First-principles data

Calculations on the reaction Hf(NMe2)4 → Hf(NMe2)3* + NMe2* (Hf(NMe2)4 = tetrakis(dimethylamido)hafnium) at a full inhibitor layer of (dimethylamino)trimethylsilane (bound by SiMe3(NMe2) + H* → SiC3H9* + C2H7N; 3.1 per nm²) on hydroxylated monoclinic HfO2(-111), with 2.3 terminal OH and 2.3 bridging OH per nm² (1.31 nm² cell, gas at 10 Pa) with transition-state theory on ωB97M-V//r2SCAN+rVV10 (remark: not checked against measurements; from a constrained structure, not a true saddle; with estimated vibrations) yield a log10 of the rate constant from the adsorbed state in s⁻¹ at 250 °C of -35.2.